Simulation summary

clinopyroxene CaZnGe₂O₆ (C2/c)
functional: r2SCAN with independent particles and HSE06's gap, at long wavelengths
long-wave birefringence by independent particles: 0.044
long-wave refractive index by independent particles: 1.79

Zn₃SeS₂ (Cc)
functional: an optimally tuned hybrid (PBE-based, with a spin-orbit correction)
theoretical excess of the least direct gap over the band gap, by the optimally tuned hybrid: 0.00 eV

CaCu2O2 (I41/amd)
functional: r2SCAN+rVV10
bulk modulus: 96 GPa

Al₄Se₃ (101) (Pnnm)
functional: r2SCAN+rVV10
remark: perhaps lowered by a distortion
surface energy: 0.37 J/m2

Ti₅Ga₂C₃ (R3̄m)
functional: DFT (r2SCAN)
spin polarisation of the current, negative for the minority spin: 0.00 %
lowest plasma frequency of any direction: 1.33 eV
highest plasma frequency of any direction: 4.20 eV
resistivity times mean free path: 18.9 10⁻¹⁶ Ω m²
resistivity times mean free path, along the best axis: 13.5 10⁻¹⁶ Ω m²
resistivity times mean free path, along the worst axis: 101.9 10⁻¹⁶ Ω m²

GaTaO₄ (gallium tantalate) (C2/m)
functional: DFT (r2SCAN)
density: 7.01 g/cm³
energy above competing phases: 11 meV/atom
cohesive energy: 6.37 eV/atom

MnFe₄Si₃ (Im3̄m)
functional: r2SCAN+DMFT at 600 K with a fixed double counting, paramagnetic, from the conductivity under 0.5 eV
plasma energy of the conductivity under 0.5 eV by DMFT: 2.26 eV

Ag₂SnTe₂Se (Cmc2₁)
functional: DFT (r2SCAN)
volume: 31.6 Å³/atom

ZrZn (Pm3̄m)
functional: DFT (r2SCAN)
phonon-limited resistivity at 300 K along the best direction in r2SCAN, with any correction for spin-orbit coupling: 28.21 μΩ cm

CaZn₂F₆ (P3̄1m)
functional: DFT (r2SCAN)
formation energy: -3.12 eV/atom

FeCoB3 (Cmcm)
functional: DFT (r2SCAN)
bulk modulus: 237 GPa

SrAl₄O₇ (strontium dialuminate) (C2/c)
functional: r2SCAN, of the electrons alone, at long wavelengths
birefringence: 0.034
refractive index: 1.630
measured: refractive index 1.623 (at 589 nm, middle principal value)